Calculated properties

Task: estimate the LDA result for SnY4PTe2 (Imma) (C2/m atomic arrangement with 62% mixed pairs) (remark: doubtful: it includes the strain energy of another functional's geometry).
Answer: ΔE relative to the P2/m ordered structure (46% unlike pairs) 70.43 meV per atom